crystal  system  method  remark  intrinsic-atomic-orbital (IAO) charge of Zr (ground state) [e]
amorphous ZrO2 on amorphous Al2O3  Zr atom (bonded to 7 O at 2.02 to 2.28 Å; 3.0 Å from the defect's centre; 3.2 Å into the amorphous ZrO2 from the interface) at an O vacancy (charge +2; 1.7 Å into the amorphous ZrO2 from the interface) in a stack  DFT-HSE06  one small model of the interface; includes a wider rearrangement of the stack  1.64
Hf0.5Zr0.5O2/SiO2 gate stack on Si(001)  Zr atom (bonded to 6 O at 2.01 to 2.48 Å; 4.8 Å into the amorphous Hf0.5Zr0.5O2 from the SiO2/Hf0.5Zr0.5O2 interface nearest the channel's upper face) in a stack  DFT-HSE06  one small model of the interface  1.64
orthorhombic Hf0.5Zr0.5O2(100) film on an amorphous SiO2 substrate  Zr atom (bonded to 1 H at 1.99 Å and 7 O at 2.07 to 2.44 Å; bonded to the added H; 3.6 Å into the orthorhombic Hf0.5Zr0.5O2 from the interface) at interstitial H (charge -1; 3.4 Å into the orthorhombic Hf0.5Zr0.5O2 from the interface) in a stack  DFT-HSE06  one small model of the interface; the alloy is an ordered stand-in  1.50